transition-state theory on ωB97M-V//r²SCAN+rVV10 gives GaCl3 adsorbed on a full inhibitor layer of aniline (bound by aniline + OH* → C6H6N* + H2O; 4.2 per nm²), less one molecule per cell, on amorphous HfO2 with 6.7 OH per nm² (1.19 nm² cell) (remark: not checked against measurements; one patch of a glass that a learned potential made; with estimated vibrations) an activation energy of non-dissociative desorption at 250 °C (Arrhenius) of 1.16 eV, a 150 °C rate constant for desorption as the intact molecule, as log10(k/s⁻¹) of 4.0, a 250 °C rate constant for desorption as the intact molecule, as log10(k/s⁻¹) of 6.6 and a 350 °C rate constant for desorption as the intact molecule, as log10(k/s⁻¹) of 8.4.
optB88-vdW//r²SCAN+rVV10 gives Mo(CO)6 adsorbed on a full inhibitor layer of 1-hexyne (bound by BuCCH → C6H9* + ½ H2; 5.6 per nm²), less one molecule per cell, on clean TiN(100) surface (1.78 nm² cell) (remark: not checked against measurements) an adsorption energy for molecular (undissociated) adsorption, negative if favorable of -0.79 eV.